{"formula": "tetragonal Sn (101)/paraelectric BaAl2O4 (0001) interface", "xc": "r²SCAN+rVV10", "remark": "this method failed a lab check: work of separation", "interface separation energy [J/m2]": 0.74}
{"formula": "tetragonal YSi2 (103)/tetragonal Hf2Ge (112) interface", "xc": "r²SCAN+rVV10", "interface separation energy [J/m2]": 2.81, "shortest interfacial contact distance [Å]": 2.50, "contact potential difference Φ(YSi2) − Φ(Hf2Ge) [eV]": 1.13}
{"formula": "hexagonal Co (10-10)/cubic NiAl (110) interface", "xc": "r²SCAN+rVV10", "interface separation energy [J/m2]": 3.69, "shortest interfacial contact distance [Å]": 2.26, "contact potential difference Φ(Co) − Φ(NiAl) [eV]": -0.06}
{"formula": "hexagonal AlN (0001)A/hexagonal WS2 (0001) interface", "xc": "r²SCAN+rVV10", "interface separation energy [J/m2]": 0.73, "shortest interfacial contact distance [Å]": 2.57, "interface dipole Δ [eV]": 0.24}
{"formula": "monoclinic PaOBr3 (001)/rhombohedral RbSmSe2 (10-11) interface", "xc": "r²SCAN+rVV10", "interface separation energy [J/m2]": 0.37, "shortest interfacial contact distance [Å]": 2.90, "interface dipole Δ [eV]": 1.35}
{"formula": "rhombohedral YOF (0001)/orthorhombic PdF4 (110) interface", "xc": "r²SCAN+rVV10", "interface separation energy [J/m2]": 0.41, "shortest interfacial contact distance [Å]": 2.29, "interface dipole Δ [eV]": -1.80}
{"formula": "two-layer AsI3", "xc": "r²SCAN+rVV10", "separation work [J/m2]": 0.207, "shear stiffness per unit area [GPa/nm]": 11.7, "interlayer gap between outermost atomic planes [Å]": 3.403}
{"formula": "orthorhombic YAlO3 (100)/cubic Lu2O3 (110) interface", "xc": "r²SCAN+rVV10", "interface separation energy [J/m2]": 1.99, "shortest interfacial contact distance [Å]": 2.14, "interface dipole Δ [eV]": 0.95}
{"formula": "hexagonal Co (0001)/hexagonal InGaO3 (0001) interface", "xc": "r²SCAN+rVV10", "remark": "this method failed a lab check: work of separation", "interface separation energy [J/m2]": 1.23}
{"formula": "tetragonal YSi2 (101)/orthorhombic SrSn (001) interface", "xc": "r²SCAN+rVV10", "interface separation energy [J/m2]": 1.12, "shortest interfacial contact distance [Å]": 2.78, "contact potential difference Φ(YSi2) − Φ(SrSn) [eV]": 0.12}
{"formula": "cubic ScAs (100)/tetragonal FePt (001) interface", "xc": "r²SCAN+rVV10", "interface separation energy [J/m2]": 3.10, "shortest interfacial contact distance [Å]": 2.61, "contact potential difference Φ(ScAs) − Φ(FePt) [eV]": -0.21}
{"formula": "tetragonal Sn (101)/tetragonal NbP (101) interface", "xc": "r²SCAN+rVV10", "interface separation energy [J/m2]": 1.95, "shortest interfacial contact distance [Å]": 2.64, "contact potential difference Φ(Sn) − Φ(NbP) [eV]": -0.44}